FeSi [P21/c], +1.6% uniaxial strain along [100] by LDA => average DOS within approximately ±0.2 eV of the Fermi level 0.912 states/eV per atom, spin polarisation in the vicinity of the Fermi level -28.81 %, maximum spin magnetic moment on a single atom 0.837 Bohr magnetons
Ta2NbN3 [No. 174] by LAK => average DOS within approximately ±0.2 eV of the Fermi level 0.086 states/eV per atom
Ti4Mn3Pd [No. 123] by r2SCAN (remark: doubtful) => average DOS within approximately ±0.2 eV of the Fermi level 0.707 states/eV per atom, spin polarisation in the vicinity of the Fermi level -54.29 %, maximum spin magnetic moment on a single atom 2.455 Bohr magnetons
SrCdCu2As2 [No. 164] by PBEsol => average DOS within approximately ±0.2 eV of the Fermi level 0.127 states/eV per atom
Ti2WCr2Mo [No. 12], on the lattice of Zr2WCr2Mo by PBEsol => average DOS within approximately ±0.2 eV of the Fermi level 0.600 states/eV per atom
Au2AgCu2Zn2 [No. 12] by r2SCAN => average DOS within approximately ±0.2 eV of the Fermi level 0.268 states/eV per atom
AuCu3Sn4 [No. 164], -0.5% uniaxial strain along [11-20] by r2SCAN => average DOS within approximately ±0.2 eV of the Fermi level 0.311 states/eV per atom, energy relative to the unstrained structure 0.084 meV/atom, applied uniaxial stress (σ > 0 for tension) -0.285 GPa
ScRh4In3 [No. 166], +4.5% shear strain between [1-100] and [0001] by HSEsol (remark: doubtful: the average over energy may be far from the value at the Fermi level itself, and can even change the other way) => average DOS within approximately ±0.2 eV of the Fermi level 0.313 states/eV per atom
Pd2Pt6In [Imm2], +2.25% biaxial strain in the (100) plane by BLYP => average DOS within approximately ±0.2 eV of the Fermi level 0.994 states/eV per atom
BaTiP2 [No. 166], on the lattice of BaHfP2 by PBEsol => average DOS within approximately ±0.2 eV of the Fermi level 0.291 states/eV per atom, Fermi-surface average of v_F 4.665 10⁵ m/s, G_VRH 34.81 GPa, polycrystalline Young's modulus (Hill) 86.27 GPa, elastic stiffness constant C11 93.13 GPa, elastic stiffness constant C12 25.47 GPa
Ag2Te2Se [No. 12], -1.5% biaxial strain in the (001) plane by M11-L => average DOS within approximately ±0.2 eV of the Fermi level 0.592 states/eV per atom
NiPt4Al5 [No. 156] by LDA => average DOS within approximately ±0.2 eV of the Fermi level 0.411 states/eV per atom
V2WSi6 [No. 21], +2% uniaxial strain along [001] by r2SCAN => average DOS within approximately ±0.2 eV of the Fermi level 0.477 states/eV per atom, energy relative to the unstrained structure 6.577 meV/atom, applied uniaxial stress (σ > 0 for tension) 7.785 GPa
Sc2AsSb [P63/mmc] by r2SCAN+SOC => average DOS within approximately ±0.2 eV of the Fermi level 0.187 states/eV per atom
AuAg [P21/m] by PBEsol => average DOS within approximately ±0.2 eV of the Fermi level 0.260 states/eV per atom, Fermi-surface average of v_F 11.57 10⁵ m/s
Mn4FeAl5 [P4/mmm] by PBEsol => average DOS within approximately ±0.2 eV of the Fermi level 0.728 states/eV per atom, spin polarisation in the vicinity of the Fermi level -22.59 %, maximum spin magnetic moment on a single atom 2.181 Bohr magnetons